B on Mg's site next to Li on Mg's site in MgO (Fm-3m) (in its lowest form at each charge) was studied in HSE (remark: the supercell may bias an open shell's anisotropy; not checked against measurements), where its change in defect formation energy at -1.5% volumetric strain under hydrostatic deformation, charge state +1, Fermi level at the VBM equals 23 meV, its change in defect formation energy at +1.5% volumetric strain under hydrostatic deformation, charge state +1, Fermi level at the VBM equals -34 meV, its strain-induced change in formation energy of the defect in charge state +1 with the Fermi level at the valence band maximum, most favourable orientation, (001) biaxial strain of -2% equals 39 meV, its strain-induced change in formation energy of the defect in charge state +1 with the Fermi level at the valence band maximum, most favourable orientation, (001) biaxial strain of +2% equals -80 meV, its change in defect formation energy at -1% strain under uniaxial stress along [110] for charge state +1, most favorable orientation, Fermi level at the VBM equals 7 meV and its change in defect formation energy at +1% strain under uniaxial stress along [110] for charge state +1, most favorable orientation, Fermi level at the VBM equals 0 meV.

Within r2SCAN+rVV10, the etch step *TiF + *O + HF(g) + H2O(g) → *TiF-F + *O-H + H2O(g) (HF splitting its H-F bond over TiF and O, with H2O as the proton's relay) on fluorinated rutile TiO2(110), with 5.2 terminal F and 5.2 bridging F per nm² (1.15 nm² cell) (remark: sensitive to the slab's thickness; the surface is metastable, as it has a lower form) is found to have a length of the newly formed Ti-F bond in the product of 1.79 Å and a length of the newly formed O-H bond in the product of 0.98 Å.

a V_O–N complex near the Al₂O₃/GaN(0001) interface (0.8 Å into the amorphous Al2O3 from interface 1, the Ga face, (0001), of GaN against Al2O3) was studied in HSE (remark: one site in one model; not checked against measurements), where its detachment energy of nitrogen as a free atom, with the charge state staying at +1 equals 4.24 eV, its detachment energy of nitrogen as a free atom, with the charge state staying at 0 equals 5.06 eV and its N removal energy referenced to the free atom at EF = Ev + Eg of GaN (positive if bound) equals 6.97 eV.

Within rev-vdW-DF2 on r2SCAN+rVV10 geometries, one Ta atom on free-standing monolayer h-BN with a single B vacancy, at 6% biaxial tension (remark: the same calculation in r2SCAN+rVV10 missed its lab check) is found to have a lowest-energy-site energy with respect to an adatom on the pristine monolayer of -11.53 eV and a saddle-point energy for permeation through the sheet, relative to an adatom on the pristine sheet of -11.48 eV.

Within PBEsol + non-self-consistent spin-orbit coupling on rescaled r2SCAN geometries, a free-standing 1.15 nm diameter [100] nanowire of PtAl2 (Fm-3m) (36 atoms per repeat, as Al24Pt12, 300 K, current along the wire) (remark: not checked against measurements; partly reconstructed from the ideal cut) is found to have a conductance in the ballistic limit of 5.58 G₀, a ballistic conductance per unit cross-sectional area of 0.415 ×10¹⁵ S/m², a Sharvin conductance per unit area relative to the bulk value of 0.477 and a CRTA conductivity divided by the bulk value at identical τ of 0.217.

an H interstitial near the interface of pseudomorphic Al₀.₂₅Ga₀.₇₅As with GaAs(001) (5.7 Å into the GaAs from interface 1, bonded to 1 As + 1 Ga at charge +1, bonded to 1 Ga at charge -1) was studied in TASK (remark: one site in one model; a metastable level in HSE06; its depth differs with its charge; the same calculation in HSE06 missed its lab check), where its energy of the 0/-1 transition level relative to the valence-band edge of GaAs equals 0.34 eV.

A top Si atom (originally bonded to 3 N and 1 F) carrying 1 OiPr (the surface has 1 F fewer) on β-Si₃N₄(0001) surface terminated with 6.0 F and 6.0 NH per nm² (1.50 nm² cell) was studied in r2SCAN+rVV10, where its Bader charge q of the silicon atom equals 3.25 e, its combined Bader charge of the ligands equals -0.82 e, its Δz of the Si atom (positive outward) equals 0.02 Å, its smallest bond length linking the silicon atom to the surface equals 1.70 Å and its CN of Si to the surface (remaining bonds, excluding ligands) equals 3.

Within DD-PBE0 on HSE06 geometries, Al on Zr's site next to Ta on Hf's site in HfZrO4 (Pc) (polar orthorhombic phase, Hf and Zr in alternate (001) planes, charge -1, spin 1/2, about C1 symmetry, nucleus: Ta with 7 O at 2.01 to 2.29 Å, part of the defect and with the most spin) (remark: transition-metal guests' couplings missed their lab check; the orbital term is left out, and may be large; the isotropic part lacks core polarization) is found to have a tantalum-181 axial hyperfine constant (A∥ − a)/2 of -74.9 MHz.

Within PBEsol on HSE06 geometries, a tellurium substitutional on phosphorus adjacent to a vacancy on the phosphorus sublattice (Te_{P}–V_{P}) in 3C-GaP (charge +1, spin 1/2, about C1 symmetry, nucleus: Te with 4 Ga at 2.62 to 2.89 Å, part of the defect, 4.24 Å from the atom with the most spin) (remark: this charge is never the stable one; the isotropic part lacks core polarization; in a test radical the isotropic part was over 25% off the all-electron value) is found to have a ¹²⁵Te isotropic hyperfine parameter a of -158 MHz and an anisotropic ¹²⁵Te hyperfine constant b (A∥ = a + 2b) of -15.9 MHz.

Rh(C2H4)2Cp adsorbed on Rh(211) precovered with 7.9 O per nm² (1.78 nm² cell) was studied in rev-vdW-DF2, where its total net Bader charge summed over the adsorbate atoms equals 0.37 e, its adsorption-induced work function change equals -0.60 eV and its harmonic ν_max of the adsorbate equals 3126 cm^-1.

Within r2SCAN-D4//ωB97X-D3(BJ), the gas-phase dissociative electron attachment e⁻ + Pt(NH₂)(acac) → Pt(NH₂)⁻ + acac (acac: acetylacetonato) (remark: not checked against measurements) is found to have a thermodynamic threshold (T = 0 K) of 2.29 eV.

Within r2SCAN-D4/SMD//B3LYP-D4, the aqueous cleavage of the Si-O bond of Si(OH)3-OHf(OH)3 (a cluster model of a silicate of Hf) by water (helped by H3PO4) (3 further explicit waters, etchant at 1 mol/L, associative path) (remark: this method missed its lab check; includes the metal's uptake of water; the metal may hold too few waters; forms with a further bridge, which can be much lower, were left out) is found to have a relative Gibbs energy of the intermediate adduct (25 °C, separated reactants taken as zero) of 2.9 kJ mol⁻¹ and a Gibbs free energy change from the separated reactants to the product complex at 25 °C of -83.5 kJ mol⁻¹.

Within HSE06 on r2SCAN geometries, a Zn atom (bonded to 4 O; 2.75 Å from the defect) at interstitial H (charge -1; as a hydroxyl; nearest metals In at 2.5 Å, Zn at 2.7 Å, Zn at 2.7 Å, In at 3.6 Å and Ga at 3.6 Å) in amorphous InGaZnO₄ with a low mass density of 4.75 g cm⁻³ (remark: such values missed their lab check; a learned potential made the glass; metals trap two of the electrons, and in HSE06 such forms are almost never as stable as charge +1) is found to have a nuclear quadrupole coupling constant C_Q of ⁶⁷Zn of 35.7 MHz.

Cl on C's site next to interstitial F in 4H-SiC (P63mc) (4H polytype, charge +1, spin 1/2, on the hexagonal site of C, about C1 symmetry, nucleus: Si with 4 C at 1.87 to 1.91 Å, 3.13 Å from the atom with the most spin) was studied in PBEsol on HSE06 geometries, where its local spin population from Voronoi analysis equals 0.019 electrons.

Within r2SCAN+rVV10, an F atom (bonded to 2 Hf of the surface) of reacted HF (split into F (on Hf) and H (on Cl)) on chlorinated (1̄11) surface of monoclinic HfO₂ carrying 2.3 terminal (singly bonded) and 6.9 bridging Cl per nm² (coverage 0.76 per nm²) (remark: other products may be lower) is found to have a d_min(F_ads–Hf_surf) of 2.10 Å, a d_max(F–Hf_surf) of 2.20 Å and a height above the topmost non-hydrogen atom of the adsorbate-free surface of -1.2 Å.

Nd-doped antipolar orthorhombic Pbca ZrO₂ with 6.25% Nd on the cation sites and 1.56% charge-compensating O vacancies on the O sites (clamped to the polar phase's (111) plane at +2% biaxial strain, in its own lowest orientation, one quasi-random Zr30Nd2O63 cell) was studied in r2SCAN+rVV10 (remark: not checked against measurements), where its total energy difference with respect to the Pca2_1 ferroelectric film equals -4.9 meV per formula unit.